First-principles data

bare cubic TaN(100), recoil ejection of N from the surface, kick 25° from the outward normal at a random open azimuth to the N atom, which has 5 N-Ta bonds to the surface and is outermost, 0.77 nm² cell at 0 K by r2SCAN -> mean nitrogen-tantalum bond length to the surface before the kick 2.25 Å, q_Bader of the kicked N (before the kick) -1.73 e, avg. Bader charge (bonded Ta neighbors, pre-kick) 1.79 e